crystal & space group & system & theory & remark & result \\
\hline
intermetallic LiZrCu4 (210) surface & F-43m, cubic & - & r2SCAN meta-GGA & - & surface energy 1.7 J/m² \\
intermetallic ThAl3 & P63/mmc, hexagonal & - & GGA-PBEsol & - & shear modulus 44 GPa; Young's modulus 114 GPa \\
magnesium mercury rhodium sulfide Mg8Hg3RhS12 & P1, triclinic & - & r2SCAN meta-GGA & - & shear modulus 19 GPa; Young's modulus 52 GPa \\
CaTb2Zn3 & P4/mmm & - & r2SCAN+rVV10 & - & shear modulus 32 GPa; Young's modulus 80 GPa \\
monoclinic Ga2O3 & - & - & r2SCAN meta-GGA & - & depth of the self-trapped hole's level 1.84 eV; hole self-trapping energy 0.677 eV \\
strontium oxide SrO2 & I4/mmm, tetragonal & - & an optimally tuned hybrid (PBE-based) & - & tuned share of exact exchange at short range 37.7 %; spread of the Wannier function that it's tuned on 1.58 Å² \\
intermetallic YTh31 & Pm-3m, cubic & - & r2SCAN meta-GGA & - & density 11.74 g/cm³; energy above competing phases 9 meV/atom; cohesive energy 5.86 eV/atom; states at Fermi level 1.20 per eV per atom \\
MnCoGa & P-3m1 & (0001) surface & r2SCAN meta-GGA & - & surface energy 1.5 J/m² \\
Ni2V2O7 & P21/c & - & r2SCAN+U & - & shear modulus 58 GPa; Young's modulus 150 GPa \\
Cu2InBSe4 (100) surface & I-4, tetragonal & - & r2SCAN meta-GGA & - & surface energy 0.6 J/m² \\
monoclinic NaSbS2 (001) surface & - & - & r2SCAN meta-GGA & - & surface energy 0.2 J/m² \\
mercury cadmium selenide Hg2CdSe3 & Cc, monoclinic & - & the study of doping limits (r2SCAN+rVV10, against HSE06's band edges) & - & n-type doping limit below the conduction-band bottom -0.85 eV; p-type doping limit above the valence-band top -0.04 eV; lower doping limit -0.85 eV \\
neodymium niobium oxide NdNbO4 & C2/c, monoclinic & - & HSE06 hybrid DFT & - & density 6.25 g/cm³; energy above competing phases -90 meV/atom \\
nickel hafnium antimonide Ni2HfSb & P63/mmc, hexagonal & - & r2SCAN meta-GGA & - & density 11.15 g/cm³; energy above competing phases 50 meV/atom; cohesive energy 5.09 eV/atom; states at Fermi level 0.66 per eV per atom \\
cesium praseodymium oxide CsPrO2 & P63/mmc, hexagonal & - & HSE06 hybrid DFT & 4f levels left out & calculated least direct gap 4.28 eV; calculated band gap with spin-orbit coupling 4.20 eV \\
Li4Sr3P4 & Immm & - & r2SCAN meta-GGA & - & bulk modulus 49 GPa \\